{"compound": "Cs2HgSe2", "space_group": "C2/m", "method": "DFT (PBEsol)", "crystallographic density D_x [g/cm3]": 4.927, "avg. NN distance r_NN [Å]": 2.928, "lattice constant a [Å]": 15.89, "b [Å]": 5.613, "cell length c [Å]": 4.723, "angle between the a and c axes of the conventional cell [°]": 92.53}